Computed values

bare TiN(100), reaction CF3C2H4SH → C3H4F3S* + H* (by C-H scission, with the H going to the surface's N), 1.16 nm² cell / r2SCAN+rVV10 (remark: this method missed its lab check on barriers) / barrier height measured from the adsorbed state: 0.88 eV / ETS relative to the separated reactants: -0.11 eV
H-covered Ge(110) surface, apart from the reacting sites, reaction PH3(g) → PH2* + H* (dissociative adsorption) at two bonded surface atoms (bare Ge and bare Ge), 1.36 nm² slab cell / HSE06-D3(BJ)//r2SCAN+rVV10 with a ωB97M-V cluster correction (remark: r2SCAN+rVV10 missed its lab check on barriers) / ΔE‡ (from the adsorbed state): 1.17 eV / ETS relative to separated reactants: 0.27 eV / backward reaction barrier: 2.00 eV
β-Si3N4(0001) with 6.0 NH2 and 6.0 NH per nm², reaction N-H* + SiH3(NMe2) → N-SiH3* + HNMe2 (first ligand exchange), 1.50 nm² cell / RPBE//r2SCAN+rVV10 (remark: r2SCAN+rVV10 missed its lab check on barriers) / intrinsic activation energy (adsorbed state to transition state): 1.47 eV / TS energy relative to isolated reactants: 1.63 eV / reverse barrier from the adsorbed products: 1.31 eV / overall barrier height including desorption, max(Ej − Ei) over all states i and later states j: 1.63 eV
otherwise H-covered Si(110), reaction SiCl4(g) → SiCl3* + Cl* (dissociative adsorption) at two top atoms that surface each other across a trough (bare Si and bare Si), 1.25 nm² cell / rev-vdW-DF2//r2SCAN+rVV10 (remark: r2SCAN+rVV10 missed its lab check on barriers) / ΔE‡ (from the adsorbed state): 0.37 eV / ETS relative to separated reactants: 0.05 eV / backward reaction barrier: 2.33 eV / overall reaction barrier, maximum energy rise from any state to a subsequent state: 0.37 eV